Relaxed structures from a DFT study of an adlayer of Al(CH3) on Rh(100)

They can include metastable forms and reference structures, such as a clean host or a free molecule. Learned potentials proposed many of the starting structures, and made any amorphous part.

A slab (Al13C13H39Rh80), relaxed in rev-vdW-DF2 with the first 48 atoms held:
145
Lattice="10.7803 0 0 0 10.7803 0 0 0 27.5" pbc="T T F"
Rh 0 0 6
Rh 2.695 0 6
Rh 5.39 0 6
Rh 8.085 0 6
Rh 0 2.695 6
Rh 2.695 2.695 6
Rh 5.39 2.695 6
Rh 8.085 2.695 6
Rh 0 5.39 6
Rh 2.695 5.39 6
Rh 5.39 5.39 6
Rh 8.085 5.39 6
Rh 0 8.085 6
Rh 2.695 8.085 6
Rh 5.39 8.085 6
Rh 8.085 8.085 6
Rh 1.347 1.347 7.906
Rh 4.043 1.347 7.906
Rh 6.738 1.347 7.906
Rh 9.433 1.347 7.906
Rh 1.347 4.043 7.906
Rh 4.043 4.043 7.906
Rh 6.738 4.043 7.906
Rh 9.433 4.043 7.906
Rh 1.347 6.738 7.906
Rh 4.043 6.738 7.906
Rh 6.738 6.738 7.906
Rh 9.433 6.738 7.906
Rh 1.347 9.433 7.906
Rh 4.043 9.433 7.906
Rh 6.738 9.433 7.906
Rh 9.433 9.433 7.906
Rh 0 0 9.811
Rh 2.695 0 9.811
Rh 5.39 0 9.811
Rh 8.085 0 9.811
Rh 0 2.695 9.811
Rh 2.695 2.695 9.811
Rh 5.39 2.695 9.811
Rh 8.085 2.695 9.811
Rh 0 5.39 9.811
Rh 2.695 5.39 9.811
Rh 5.39 5.39 9.811
Rh 8.085 5.39 9.811
Rh 0 8.085 9.811
Rh 2.695 8.085 9.811
Rh 5.39 8.085 9.811
Rh 8.085 8.085 9.811
Rh 1.341 1.372 11.735
Rh 4.007 1.357 11.691
Rh 6.737 1.352 11.689
Rh 9.458 1.354 11.702
Rh 4.037 4.03 11.711
Rh 6.745 4.061 11.729
Rh 1.335 6.736 11.721
Rh 4.056 6.723 11.724
Rh 6.736 6.739 11.736
Rh 9.416 6.73 11.75
Rh 1.339 9.44 11.709
Rh 4.046 9.442 11.706
Rh 6.739 9.391 11.706
Rh 9.43 9.423 11.746
Rh 1.345 4.042 11.764
Rh 9.449 4.058 11.754
Rh 2.695 8.104 13.509
Rh 5.396 10.776 13.485
Rh 2.705 0.005 13.613
Rh 8.033 0.028 13.582
Rh 5.375 2.655 13.552
Rh 8.098 2.675 13.553
Rh 2.723 5.409 13.622
Rh 5.385 5.351 13.625
Rh 0.03 0.057 13.686
Rh 0.054 8.07 13.714
Rh 5.348 8.103 13.703
Rh 2.749 2.701 13.781
Rh 10.766 2.705 13.783
Rh 0.01 5.43 13.751
Rh 8.054 5.371 13.784
Rh 8.004 8.049 13.75
Al 9.405 9.463 15.039
Al 4.23 1.113 15.301
Al 9.244 1.323 15.325
Al 6.728 3.685 15.279
Al 1.356 4.086 15.341
Al 1.414 9.472 15.311
Al 6.619 9.649 15.335
Al 1.403 1.382 15.396
Al 9.405 4.063 15.382
Al 4.064 4.215 15.388
Al 6.548 6.629 15.391
Al 1.643 6.772 15.354
Al 9.448 6.799 15.393
H 3.76 9.017 15.59
C 4.565 8.276 15.661
H 4.149 7.294 15.877
H 7.009 1.604 16.547
H 5.135 8.552 16.557
C 6.559 2.544 16.884
H 5.513 2.322 17.06
C 4.314 0.485 17.187
C 2.346 7.057 17.215
C 9.277 0.873 17.279
C 1.131 4.436 17.291
H 3.094 6.273 17.332
H 2.868 8.005 17.347
C 1.058 9.546 17.277
C 6.975 9.675 17.319
H 3.686 10.376 17.322
H 5.337 0.203 17.408
C 1.69 1.641 17.358
C 4.286 4.2 17.399
C 9.019 4.162 17.35
C 6.324 6.545 17.374
C 9.503 7.209 17.353
H 2.436 2.424 17.49
H 7.993 4.482 17.525
H 0.654 5.398 17.46
H 9.294 10.577 17.494
H 5.261 6.588 17.639
H 9.46 8.287 17.561
H 0.585 8.619 17.589
H 7.872 9.11 17.59
H 0.403 10.368 17.552
H 0.469 3.683 17.708
H 5.332 4.31 17.676
H 7.122 10.688 17.697
H 8.414 1.273 17.814
H 10.168 1.284 17.75
H 3.954 3.244 17.82
H 6.731 5.638 17.833
H 10.424 6.858 17.834
H 2.059 0.751 17.853
H 4.03 1.221 17.943
H 0.813 1.973 17.912
H 6.985 2.832 17.85
H 9.152 3.198 17.853
H 2.052 4.413 17.869
H 9.659 4.882 17.851
H 3.753 4.981 17.942
H 8.666 6.752 17.885
H 6.814 7.384 17.871
H 6.155 9.243 17.907
H 1.97 9.646 17.876
H 1.632 6.952 18.038

A slab (Al13C13H39Rh80), relaxed in rev-vdW-DF2 with the first 48 atoms held:
145
Lattice="10.7803 0 0 0 10.7803 0 0 0 27.5" pbc="T T F"
Rh 0 0 6
Rh 2.695 0 6
Rh 5.39 0 6
Rh 8.085 0 6
Rh 0 2.695 6
Rh 2.695 2.695 6
Rh 5.39 2.695 6
Rh 8.085 2.695 6
Rh 0 5.39 6
Rh 2.695 5.39 6
Rh 5.39 5.39 6
Rh 8.085 5.39 6
Rh 0 8.085 6
Rh 2.695 8.085 6
Rh 5.39 8.085 6
Rh 8.085 8.085 6
Rh 1.347 1.347 7.906
Rh 4.043 1.347 7.906
Rh 6.738 1.347 7.906
Rh 9.433 1.347 7.906
Rh 1.347 4.043 7.906
Rh 4.043 4.043 7.906
Rh 6.738 4.043 7.906
Rh 9.433 4.043 7.906
Rh 1.347 6.738 7.906
Rh 4.043 6.738 7.906
Rh 6.738 6.738 7.906
Rh 9.433 6.738 7.906
Rh 1.347 9.433 7.906
Rh 4.043 9.433 7.906
Rh 6.738 9.433 7.906
Rh 9.433 9.433 7.906
Rh 0 0 9.811
Rh 2.695 0 9.811
Rh 5.39 0 9.811
Rh 8.085 0 9.811
Rh 0 2.695 9.811
Rh 2.695 2.695 9.811
Rh 5.39 2.695 9.811
Rh 8.085 2.695 9.811
Rh 0 5.39 9.811
Rh 2.695 5.39 9.811
Rh 5.39 5.39 9.811
Rh 8.085 5.39 9.811
Rh 0 8.085 9.811
Rh 2.695 8.085 9.811
Rh 5.39 8.085 9.811
Rh 8.085 8.085 9.811
Rh 6.734 1.341 11.714
Rh 9.445 1.364 11.674
Rh 1.35 4.026 11.73
Rh 4.05 4.037 11.729
Rh 9.426 4.04 11.734
Rh 6.757 4.054 11.706
Rh 9.413 6.729 11.7
Rh 1.348 6.756 11.715
Rh 4.054 6.766 11.72
Rh 4.035 9.445 11.744
Rh 6.709 9.407 11.71
Rh 9.434 9.431 11.711
Rh 1.369 1.347 11.752
Rh 4.006 1.352 11.751
Rh 6.74 6.738 11.751
Rh 1.377 9.442 11.752
Rh 8.09 0 13.487
Rh 5.437 2.685 13.52
Rh 2.715 5.424 13.54
Rh 10.752 0.011 13.591
Rh 8.089 2.671 13.631
Rh 5.385 5.358 13.625
Rh 10.738 5.45 13.639
Rh 8.081 8.114 13.631
Rh 10.748 8.091 13.583
Rh 5.413 10.765 13.631
Rh 10.76 2.624 13.673
Rh 5.375 8.083 13.74
Rh 2.708 0.003 13.802
Rh 8.07 5.389 13.756
Rh 2.695 8.078 13.759
Rh 2.849 2.671 13.89
Al 1.305 4.078 14.991
Al 9.208 1.154 15.307
Al 6.631 3.873 15.314
Al 9.446 4.021 15.302
Al 1.343 6.758 15.313
Al 6.715 6.763 15.325
Al 1.095 9.429 15.288
Al 6.943 9.635 15.301
Al 1.347 1.32 15.423
Al 4.556 1.396 15.419
Al 4.04 6.44 15.399
Al 9.401 6.925 15.354
Al 4.032 9.389 15.407
C 3.051 3.411 15.927
H 3.961 4.005 15.872
H 2.378 4.081 16.537
H 3.16 2.631 16.673
C 10.476 4.032 17.033
H 0.415 4.863 17.071
H 10.243 8.831 17.073
C 0.27 9.569 17.072
H 10.56 10.533 17.113
H 0.251 3.101 17.165
C 8.985 1.357 17.274
C 6.927 3.797 17.292
C 4.013 5.761 17.314
C 9.293 6.673 17.346
C 1.488 6.936 17.315
C 6.484 7.036 17.276
C 7.122 9.854 17.253
C 4.764 1.556 17.408
H 7.937 1.619 17.39
H 4.836 5.053 17.397
C 3.848 9.351 17.395
H 7.08 0.127 17.501
C 1.462 1.38 17.463
H 2.404 7.479 17.539
H 5.57 7.594 17.457
H 6.855 2.772 17.645
H 7.928 4.153 17.562
H 3.114 5.214 17.591
H 8.49 5.973 17.577
H 8.104 9.484 17.578
H 9.548 2.162 17.738
H 4.837 2.605 17.713
H 0.676 7.523 17.718
H 7.291 7.645 17.654
H 2.833 9.653 17.675
H 2.084 0.535 17.777
H 5.647 1.039 17.792
H 10.192 6.28 17.8
H 4 8.356 17.822
H 6.352 9.351 17.833
H 9.146 0.451 17.86
H 3.902 1.134 17.932
H 1.905 2.278 17.912
H 6.222 4.362 17.905
H 1.522 6.007 17.893
H 6.463 6.125 17.872
H 9.065 7.611 17.868
H 4.545 10.019 17.9
H 0.502 1.238 17.963
H 9.882 4.164 17.95
H 0.869 9.453 17.981
H 4.151 6.514 18.093

A slab (Al14C14H42Rh80), relaxed in rev-vdW-DF2 with the first 48 atoms held:
150
Lattice="10.7803 0 0 0 10.7803 0 0 0 27.5" pbc="T T F"
Rh 0 0 6
Rh 2.695 0 6
Rh 5.39 0 6
Rh 8.085 0 6
Rh 0 2.695 6
Rh 2.695 2.695 6
Rh 5.39 2.695 6
Rh 8.085 2.695 6
Rh 0 5.39 6
Rh 2.695 5.39 6
Rh 5.39 5.39 6
Rh 8.085 5.39 6
Rh 0 8.085 6
Rh 2.695 8.085 6
Rh 5.39 8.085 6
Rh 8.085 8.085 6
Rh 1.347 1.347 7.906
Rh 4.043 1.347 7.906
Rh 6.738 1.347 7.906
Rh 9.433 1.347 7.906
Rh 1.347 4.043 7.906
Rh 4.043 4.043 7.906
Rh 6.738 4.043 7.906
Rh 9.433 4.043 7.906
Rh 1.347 6.738 7.906
Rh 4.043 6.738 7.906
Rh 6.738 6.738 7.906
Rh 9.433 6.738 7.906
Rh 1.347 9.433 7.906
Rh 4.043 9.433 7.906
Rh 6.738 9.433 7.906
Rh 9.433 9.433 7.906
Rh 0 0 9.811
Rh 2.695 0 9.811
Rh 5.39 0 9.811
Rh 8.085 0 9.811
Rh 0 2.695 9.811
Rh 2.695 2.695 9.811
Rh 5.39 2.695 9.811
Rh 8.085 2.695 9.811
Rh 0 5.39 9.811
Rh 2.695 5.39 9.811
Rh 5.39 5.39 9.811
Rh 8.085 5.39 9.811
Rh 0 8.085 9.811
Rh 2.695 8.085 9.811
Rh 5.39 8.085 9.811
Rh 8.085 8.085 9.811
Rh 6.699 1.366 11.694
Rh 9.46 1.355 11.698
Rh 1.351 4.026 11.703
Rh 4.056 4.008 11.698
Rh 6.736 4.046 11.718
Rh 9.422 4.045 11.694
Rh 6.739 6.73 11.697
Rh 9.436 6.741 11.689
Rh 1.339 6.776 11.724
Rh 4.051 6.767 11.708
Rh 6.717 9.436 11.701
Rh 9.469 9.42 11.723
Rh 1.367 1.309 11.75
Rh 4.029 1.331 11.76
Rh 1.36 9.44 11.809
Rh 4.01 9.449 11.754
Rh 8.079 0.017 13.456
Rh 2.708 5.389 13.479
Rh 0.013 2.686 13.563
Rh 8.107 2.669 13.585
Rh 5.359 5.415 13.594
Rh 10.72 5.378 13.599
Rh 8.066 8.029 13.608
Rh 5.394 8.109 13.577
Rh 5.423 2.735 13.725
Rh 8.071 5.377 13.735
Rh 5.418 0.034 13.787
Rh 2.739 2.701 13.779
Rh 10.769 8.055 13.792
Rh 2.717 0.006 13.854
Rh 10.766 0.096 13.894
Rh 2.791 8.048 13.916
Al 1.336 4.11 15.093
Al 9.306 9.459 15.119
Al 1.361 6.597 15.203
Al 6.845 9.438 15.183
Al 6.933 1.369 15.319
Al 9.435 3.81 15.293
Al 6.752 4.061 15.31
Al 4.045 4.259 15.338
Al 6.506 6.739 15.298
Al 4.145 1.445 15.402
Al 9.355 6.672 15.389
Al 1.31 9.386 15.409
Al 1.398 1.419 15.478
Al 4.141 9.471 15.474
C 10.031 0.597 15.884
H 8.94 0.671 15.867
H 3.322 6.274 15.926
C 3.31 7.367 15.912
H 10.215 1.647 16.122
H 4.375 7.495 16.123
H 10.316 0.05 16.79
H 2.794 7.698 16.819
C 1.182 5.473 16.911
C 8.191 9.362 16.891
H 9.078 8.72 17.037
H 1.517 4.438 17.123
C 9.827 3.4 17.237
H 0.146 5.466 17.206
C 7.184 1.191 17.335
C 4.45 1.813 17.327
C 7.098 4.307 17.266
H 7.797 5.136 17.348
C 6.087 7.002 17.258
H 5.163 2.632 17.378
H 0.093 3.168 17.428
C 3.821 4.572 17.353
C 9.37 6.745 17.445
H 7.439 8.736 17.381
C 1.08 9.112 17.409
C 1.477 1.456 17.522
H 9.265 2.513 17.537
H 5.245 6.356 17.517
H 5.772 8.014 17.51
C 4.27 9.594 17.509
H 8.359 10.221 17.526
H 6.686 0.295 17.715
H 8.23 1.144 17.655
H 7.578 3.456 17.731
H 3.57 5.591 17.654
H 1.748 6.018 17.678
H 1.153 8.049 17.683
H 3.052 3.923 17.78
H 10.212 7.349 17.804
H 0.111 9.438 17.817
H 2.218 0.741 17.884
H 4.882 0.984 17.873
H 6.737 2.017 17.874
H 3.571 2.128 17.873
H 4.722 4.305 17.896
H 6.245 4.574 17.884
H 9.47 5.78 17.942
H 6.884 6.73 17.949
H 8.476 7.179 17.881
H 5.267 9.868 17.884
H 3.597 10.367 17.884
H 0.523 1.193 17.994
H 1.767 2.425 17.951
H 9.549 4.172 17.955
H 3.994 8.659 18.013
H 1.836 9.624 18.01

A slab (Al14C14H42Rh80), relaxed in rev-vdW-DF2 with the first 48 atoms held:
150
Lattice="10.7803 0 0 0 10.7803 0 0 0 27.5" pbc="T T F"
Rh 0 0 6
Rh 2.695 0 6
Rh 5.39 0 6
Rh 8.085 0 6
Rh 0 2.695 6
Rh 2.695 2.695 6
Rh 5.39 2.695 6
Rh 8.085 2.695 6
Rh 0 5.39 6
Rh 2.695 5.39 6
Rh 5.39 5.39 6
Rh 8.085 5.39 6
Rh 0 8.085 6
Rh 2.695 8.085 6
Rh 5.39 8.085 6
Rh 8.085 8.085 6
Rh 1.347 1.347 7.906
Rh 4.043 1.347 7.906
Rh 6.738 1.347 7.906
Rh 9.433 1.347 7.906
Rh 1.347 4.043 7.906
Rh 4.043 4.043 7.906
Rh 6.738 4.043 7.906
Rh 9.433 4.043 7.906
Rh 1.347 6.738 7.906
Rh 4.043 6.738 7.906
Rh 6.738 6.738 7.906
Rh 9.433 6.738 7.906
Rh 1.347 9.433 7.906
Rh 4.043 9.433 7.906
Rh 6.738 9.433 7.906
Rh 9.433 9.433 7.906
Rh 0 0 9.811
Rh 2.695 0 9.811
Rh 5.39 0 9.811
Rh 8.085 0 9.811
Rh 0 2.695 9.811
Rh 2.695 2.695 9.811
Rh 5.39 2.695 9.811
Rh 8.085 2.695 9.811
Rh 0 5.39 9.811
Rh 2.695 5.39 9.811
Rh 5.39 5.39 9.811
Rh 8.085 5.39 9.811
Rh 0 8.085 9.811
Rh 2.695 8.085 9.811
Rh 5.39 8.085 9.811
Rh 8.085 8.085 9.811
Rh 1.339 1.349 11.724
Rh 6.747 1.346 11.723
Rh 9.435 1.327 11.697
Rh 4.044 1.358 11.708
Rh 9.435 4.05 11.707
Rh 1.362 4.052 11.718
Rh 4.043 4.079 11.695
Rh 6.723 4.052 11.718
Rh 9.434 6.765 11.712
Rh 1.337 9.42 11.741
Rh 4.044 9.4 11.689
Rh 6.747 9.422 11.745
Rh 9.431 9.434 11.732
Rh 1.351 6.732 11.754
Rh 4.042 6.729 11.756
Rh 6.733 6.737 11.75
Rh 2.727 2.716 13.57
Rh 5.362 2.715 13.581
Rh 8.098 2.694 13.566
Rh 10.775 2.7 13.584
Rh 8.109 5.394 13.588
Rh 10.752 5.386 13.609
Rh 2.719 10.771 13.55
Rh 5.367 10.773 13.56
Rh 8.1 0.013 13.717
Rh 10.768 0.012 13.709
Rh 2.702 8.105 13.705
Rh 5.381 8.107 13.71
Rh 8.106 8.07 13.734
Rh 10.755 8.073 13.72
Rh 2.694 5.329 13.772
Rh 5.388 5.343 13.765
Al 1.503 1.34 15.174
Al 6.578 1.34 15.184
Al 9.437 1.567 15.35
Al 1.078 4.026 15.332
Al 6.987 4.029 15.276
Al 1.343 6.734 15.296
Al 4.037 6.748 15.328
Al 6.734 6.736 15.313
Al 1.347 9.453 15.34
Al 4.043 9.629 15.342
Al 9.436 9.413 15.391
Al 6.74 9.455 15.353
Al 4.064 3.842 15.528
Al 9.427 6.429 15.454
H 3.274 1.077 16.819
C 2.346 1.651 16.883
H 2.626 2.694 16.863
H 5.643 2.701 16.948
H 4.947 1.107 17.011
C 5.891 1.652 16.961
C 7.562 3.879 17.142
H 8.593 4.216 17.126
C 1.291 7.018 17.249
C 9.492 1.646 17.343
C 0.74 3.885 17.275
C 3.974 6.416 17.253
C 6.684 6.986 17.277
C 4.035 9.445 17.34
C 1.287 9.984 17.265
C 6.798 9.95 17.29
H 7.582 2.844 17.439
H 3.098 5.816 17.447
C 9.43 9.287 17.37
H 7.62 10.64 17.437
H 0.467 10.677 17.403
H 10.538 4.297 17.471
H 4.832 5.82 17.514
C 9.391 6.267 17.469
H 0.39 7.535 17.529
H 2.138 7.624 17.541
H 5.832 7.596 17.542
H 0.697 2.851 17.584
C 4.134 3.73 17.648
H 7.577 7.472 17.638
H 2.181 10.49 17.567
H 5.906 10.457 17.597
H 9.518 2.677 17.677
H 8.56 8.747 17.702
H 10.297 8.772 17.748
H 3.158 8.906 17.672
H 4.898 8.889 17.684
H 8.606 1.193 17.8
H 10.372 1.165 17.775
H 8.519 5.76 17.846
H 6.587 6.046 17.817
H 1.33 6.101 17.83
H 1.874 1.489 17.853
H 6.459 1.482 17.875
H 1.469 4.378 17.921
H 7.014 4.418 17.918
H 10.256 5.755 17.859
H 9.402 7.236 17.949
H 3.951 7.262 17.932
H 9.41 10.253 17.863
H 4.041 10.405 17.872
H 4.117 2.705 18.01
H 6.92 9.121 17.978
H 1.158 9.166 17.966
H 3.29 4.237 18.119
H 5.043 4.189 18.055

A slab (Al14C14H42Rh80), relaxed in rev-vdW-DF2 with the first 48 atoms held:
150
Lattice="10.7803 0 0 0 10.7803 0 0 0 27.5" pbc="T T F"
Rh 0 0 6
Rh 2.695 0 6
Rh 5.39 0 6
Rh 8.085 0 6
Rh 0 2.695 6
Rh 2.695 2.695 6
Rh 5.39 2.695 6
Rh 8.085 2.695 6
Rh 0 5.39 6
Rh 2.695 5.39 6
Rh 5.39 5.39 6
Rh 8.085 5.39 6
Rh 0 8.085 6
Rh 2.695 8.085 6
Rh 5.39 8.085 6
Rh 8.085 8.085 6
Rh 1.347 1.347 7.906
Rh 4.043 1.347 7.906
Rh 6.738 1.347 7.906
Rh 9.433 1.347 7.906
Rh 1.347 4.043 7.906
Rh 4.043 4.043 7.906
Rh 6.738 4.043 7.906
Rh 9.433 4.043 7.906
Rh 1.347 6.738 7.906
Rh 4.043 6.738 7.906
Rh 6.738 6.738 7.906
Rh 9.433 6.738 7.906
Rh 1.347 9.433 7.906
Rh 4.043 9.433 7.906
Rh 6.738 9.433 7.906
Rh 9.433 9.433 7.906
Rh 0 0 9.811
Rh 2.695 0 9.811
Rh 5.39 0 9.811
Rh 8.085 0 9.811
Rh 0 2.695 9.811
Rh 2.695 2.695 9.811
Rh 5.39 2.695 9.811
Rh 8.085 2.695 9.811
Rh 0 5.39 9.811
Rh 2.695 5.39 9.811
Rh 5.39 5.39 9.811
Rh 8.085 5.39 9.811
Rh 0 8.085 9.811
Rh 2.695 8.085 9.811
Rh 5.39 8.085 9.811
Rh 8.085 8.085 9.811
Rh 1.353 1.313 11.723
Rh 4.039 1.335 11.736
Rh 6.708 1.36 11.699
Rh 9.44 1.354 11.696
Rh 1.349 4.049 11.702
Rh 4.058 4.036 11.701
Rh 6.746 4.049 11.705
Rh 9.439 4.075 11.724
Rh 6.747 6.713 11.707
Rh 9.47 6.71 11.747
Rh 1.319 6.76 11.739
Rh 4.029 6.759 11.712
Rh 6.728 9.423 11.69
Rh 9.462 9.41 11.724
Rh 4.017 9.456 11.732
Rh 1.328 9.444 11.769
Rh 0.01 2.696 13.461
Rh 2.687 5.394 13.528
Rh 8.07 10.776 13.482
Rh 2.693 2.723 13.599
Rh 8.095 2.671 13.582
Rh 8.089 8.02 13.602
Rh 5.39 8.115 13.639
Rh 5.404 2.706 13.715
Rh 5.411 5.36 13.655
Rh 2.64 8.144 13.748
Rh 2.678 0.049 13.804
Rh 5.389 0.029 13.75
Rh 8.126 5.346 13.769
Rh 10.762 8.058 13.827
Rh 10.715 0.111 13.853
Rh 0.091 5.281 13.958
Al 4.042 6.721 15.035
Al 6.819 9.437 15.116
Al 9.315 9.437 15.226
Al 6.91 1.324 15.32
Al 1.358 1.572 15.347
Al 6.732 4.021 15.334
Al 3.898 4.072 15.292
Al 6.683 6.729 15.289
Al 4.093 1.405 15.365
Al 9.478 3.721 15.361
Al 9.429 6.645 15.43
Al 4.055 9.443 15.384
Al 1.284 9.52 15.419
H 9.097 1.392 15.512
Al 1.422 6.771 15.472
C 9.924 0.726 15.749
H 0.878 3.567 15.893
C 0.82 4.658 15.857
H 1.885 4.856 16.021
H 10.544 1.306 16.443
H 9.551 0.039 16.53
H 0.312 4.969 16.768
C 8.143 9.156 16.941
C 3.652 4.534 17.245
C 6.032 7.113 17.165
H 8.095 8.102 17.177
H 7.124 9.525 17.173
C 7.211 1.037 17.31
C 4.465 1.751 17.295
C 9.517 3.358 17.343
C 6.769 4.343 17.3
H 5.846 8.17 17.325
C 1.519 1.757 17.388
H 5.304 2.441 17.357
H 5.06 6.632 17.357
C 4.066 9.479 17.397
C 0.778 9.634 17.37
H 7.582 5.044 17.469
H 3.722 5.598 17.479
C 9.501 6.582 17.47
C 1.75 6.863 17.479
H 8.224 0.729 17.565
H 8.974 2.458 17.634
H 2.665 4.237 17.612
H 10.741 8.931 17.564
H 6.527 0.299 17.739
H 1.9 2.734 17.695
H 10.545 3.243 17.684
H 5.869 4.819 17.667
H 0.42 10.608 17.693
H 4.736 0.856 17.847
H 2.205 0.999 17.772
H 3.649 2.211 17.837
H 2.727 7.267 17.762
H 8.701 9.642 17.756
H 5.032 9.796 17.814
H 3.326 10.2 17.757
H 0.588 1.621 17.95
H 7.018 1.942 17.878
H 6.976 3.49 17.943
H 4.374 4.028 17.879
H 9.1 4.17 17.935
H 10.157 5.816 17.887
H 1.677 5.873 17.937
H 8.52 6.406 17.926
H 9.85 7.527 17.895
H 3.838 8.518 17.863
H 6.673 6.775 17.987
H 1.02 7.482 17.989
H 1.588 9.359 18.049

A slab (Al14C14H42Rh80), relaxed in rev-vdW-DF2 with the first 48 atoms held:
150
Lattice="10.7803 0 0 0 10.7803 0 0 0 27.5" pbc="T T F"
Rh 0 0 6
Rh 2.695 0 6
Rh 5.39 0 6
Rh 8.085 0 6
Rh 0 2.695 6
Rh 2.695 2.695 6
Rh 5.39 2.695 6
Rh 8.085 2.695 6
Rh 0 5.39 6
Rh 2.695 5.39 6
Rh 5.39 5.39 6
Rh 8.085 5.39 6
Rh 0 8.085 6
Rh 2.695 8.085 6
Rh 5.39 8.085 6
Rh 8.085 8.085 6
Rh 1.347 1.347 7.906
Rh 4.043 1.347 7.906
Rh 6.738 1.347 7.906
Rh 9.433 1.347 7.906
Rh 1.347 4.043 7.906
Rh 4.043 4.043 7.906
Rh 6.738 4.043 7.906
Rh 9.433 4.043 7.906
Rh 1.347 6.738 7.906
Rh 4.043 6.738 7.906
Rh 6.738 6.738 7.906
Rh 9.433 6.738 7.906
Rh 1.347 9.433 7.906
Rh 4.043 9.433 7.906
Rh 6.738 9.433 7.906
Rh 9.433 9.433 7.906
Rh 0 0 9.811
Rh 2.695 0 9.811
Rh 5.39 0 9.811
Rh 8.085 0 9.811
Rh 0 2.695 9.811
Rh 2.695 2.695 9.811
Rh 5.39 2.695 9.811
Rh 8.085 2.695 9.811
Rh 0 5.39 9.811
Rh 2.695 5.39 9.811
Rh 5.39 5.39 9.811
Rh 8.085 5.39 9.811
Rh 0 8.085 9.811
Rh 2.695 8.085 9.811
Rh 5.39 8.085 9.811
Rh 8.085 8.085 9.811
Rh 4.028 1.326 11.707
Rh 6.742 1.339 11.732
Rh 9.437 1.362 11.747
Rh 1.336 4.013 11.692
Rh 4.039 4.043 11.704
Rh 6.754 4.048 11.726
Rh 9.433 4.043 11.73
Rh 1.35 6.738 11.707
Rh 6.738 6.74 11.73
Rh 9.418 6.73 11.724
Rh 4.05 6.764 11.689
Rh 4.048 9.428 11.745
Rh 6.736 9.424 11.748
Rh 9.429 9.444 11.726
Rh 1.361 9.461 11.708
Rh 1.343 1.354 11.754
Rh 5.363 2.683 13.544
Rh 2.691 5.388 13.507
Rh 0.024 8.1 13.537
Rh 2.707 2.729 13.631
Rh 0.038 5.377 13.563
Rh 5.354 5.401 13.551
Rh 2.688 8.063 13.615
Rh 5.37 0.01 13.707
Rh 8.095 0.007 13.698
Rh 8.079 2.706 13.706
Rh 8.082 5.393 13.748
Rh 8.102 8.076 13.702
Rh 0.004 10.773 13.711
Rh 2.706 10.777 13.712
Rh 0.004 2.754 13.767
Rh 5.373 8.028 13.76
Al 6.513 4.016 15.223
Al 9.655 6.767 15.216
Al 1.361 1.355 15.286
Al 6.725 1.352 15.305
Al 3.769 6.568 15.34
Al 1.354 9.264 15.319
Al 6.725 9.429 15.301
Al 9.443 9.421 15.34
Al 9.443 1.343 15.389
Al 4.037 1.523 15.361
Al 9.386 4.071 15.417
Al 1.633 4.237 15.395
Al 6.781 6.718 15.421
Al 4.034 9.409 15.357
H 4.531 3.804 16.646
H 0.841 7.082 16.674
C 5.463 4.356 16.827
H 5.201 5.403 16.783
H 0.195 5.472 16.784
C 10.696 6.516 16.838
C 1.276 1.737 17.198
C 6.756 1.92 17.203
C 6.826 9.737 17.245
H 7.6 2.58 17.323
C 3.593 6.471 17.328
C 9.46 8.954 17.276
C 4.181 9.121 17.311
C 1.417 9.515 17.297
C 9.41 1.168 17.39
C 4.024 1.365 17.366
H 0.409 2.36 17.36
C 9.121 4.29 17.409
C 1.765 4.392 17.418
C 7.019 6.604 17.426
H 8.626 8.29 17.436
H 2.134 2.323 17.46
H 5.879 2.462 17.489
H 5.06 8.517 17.491
H 7.729 10.278 17.454
H 9.007 5.347 17.615
H 10.347 8.436 17.581
H 0.529 10.033 17.633
H 2.27 10.121 17.571
H 5.989 10.341 17.558
H 10.259 0.586 17.718
H 3.182 0.775 17.708
H 4.92 0.889 17.742
H 3.576 5.446 17.656
H 7.062 5.564 17.726
H 2.677 6.963 17.671
H 3.338 8.581 17.695
H 8.525 0.703 17.79
H 2.681 3.921 17.798
H 5.813 4.18 17.848
H 1.756 5.417 17.751
H 4.431 6.926 17.844
H 7.929 7.05 17.824
H 1.238 0.905 17.892
H 6.866 1.114 17.922
H 9.477 2.137 17.881
H 3.958 2.346 17.855
H 8.243 3.819 17.852
H 0.933 3.91 17.922
H 10.327 6.676 17.853
H 1.476 8.57 17.852
H 6.839 8.838 17.855
H 4.268 10.022 17.906
H 9.987 3.956 17.989
H 6.181 7.051 17.971
H 9.338 9.791 17.955
